DFT results

Crystal	Space group	Functional	K0 [GPa]
Ca6Pt5	Immm	r2SCAN meta-GGA	64
CuCd2InS4	I-42m	r2SCAN+rVV10	69
ScPd4Au4	I4/mmm	r2SCAN meta-GGA	161
NaCdGeAs2	P-1	r2SCAN meta-GGA	25
ScAu2	I4/mmm	r2SCAN+rVV10	140
Zn4BeS5	I-4m2	r2SCAN+rVV10	85
CsCl-type ScRh	-	r2SCAN+rVV10	156
BaPd2O4	I4_1/a	r2SCAN meta-GGA	98
CsSmSiS4	P2_12_12_1	r2SCAN+rVV10	27
Ba4AgAuO6	Cmcm	r2SCAN meta-GGA	79
Mn3CoSi4	R3	r2SCAN+rVV10	192
Eu2InGe	Pbcm	r2SCAN+rVV10	47